DFT results

Calculations on CuIn4SbS8 [R3m] with r²SCAN yield a formation energy of -0.6 eV atom⁻¹.

With r2SCAN+U, we obtain for orthorhombic lutetium manganite (at 300 kelvin) a single-grain lattice thermal conductivity κl (a axis, 100 nm grain) of 2.8 W/m-K, a lattice thermal conductivity along the b axis within a single 100 nm grain of 3.9 W/m-K and a single-grain lattice thermal conductivity κl (c axis, 100 nm grain) of 3.4 W/m-K.